{"formula": "AgNb₂O₆", "sg": "P2₁/c, monoclinic", "xc": "r²SCAN", "dE_g/dP [meV/GPa]": 9.8, "calculated hydrostatic deformation potential of the gap (dE_g/dlnV) [eV]": -1.40, "slope of ln(magnetic moment) vs. ln(volume)": 0.04, "bulk modulus under hydrostatic loading [GPa]": 143}
{"formula": "Fe10OF19", "sg": "Amm2", "xc": "r2SCAN+U", "dE_g/dP [meV/GPa]": -12.7, "calculated hydrostatic deformation potential of the gap (dE_g/dlnV) [eV]": 1.43, "slope of ln(magnetic moment) vs. ln(volume)": 0.07, "bulk modulus under hydrostatic loading [GPa]": 113}
{"formula": "MgH₄C₄O₆", "sg": "C2/c, monoclinic", "xc": "r²SCAN", "dE_g/dP [meV/GPa]": -18.6, "calculated hydrostatic deformation potential of the gap (dE_g/dlnV) [eV]": 0.77, "calculated hydrostatic deformation potential of the lowest direct gap (dE/d ln V) [eV]": 0.39, "bulk modulus under hydrostatic loading [GPa]": 41.2}
{"formula": "Sr₄GaMoO₈", "sg": "Cmmm, orthorhombic", "xc": "r2SCAN+U", "dE_g/dP [meV/GPa]": 2.4, "calculated hydrostatic deformation potential of the gap (dE_g/dlnV) [eV]": -0.32, "calculated hydrostatic deformation potential of the lowest direct gap (dE/d ln V) [eV]": -0.32, "slope of ln(magnetic moment) vs. ln(volume)": 0.16, "bulk modulus under hydrostatic loading [GPa]": 133}